First-principles data

We ran r²SCAN on monoclinic Ca2MgPtO6 in P2_1/c (at 600 kelvin) and found that its lattice thermal conductivity within one 100 nm grain (a) is 2.2 W/(m K), its lattice thermal conductivity within one 100 nm grain (b) is 2.2 W/(m K) and its lattice thermal conductivity within one 100 nm grain (c) is 2.5 W/(m K).
When rhombohedral NaLuS2 in R-3m (at 300 kelvin) is calculated with r²SCAN, the lattice thermal conductivity within one 100 nm grain (a) is 4.3 W/(m K), the lattice thermal conductivity within one 100 nm grain (b) is 4.3 W/(m K) and the lattice thermal conductivity within one 100 nm grain (c) is 1.1 W/(m K).
We ran r²SCAN on MgBeS2 in I-42d (at 600 K) and found that its lattice thermal conductivity within one 100 nm grain (a) is 7.4 W/(m K), its lattice thermal conductivity within one 100 nm grain (b) is 7.4 W/(m K) and its lattice thermal conductivity within one 100 nm grain (c) is 6.3 W/(m K).
We ran r²SCAN on Sr2BiAlS5 in Cmc21 (at 300 K) and found that its lattice thermal conductivity within one 100 nm grain (a) is 2.2 W/(m K), its lattice thermal conductivity within one 100 nm grain (b) is 0.64 W/(m K) and its lattice thermal conductivity within one 100 nm grain (c) is 0.72 W/(m K).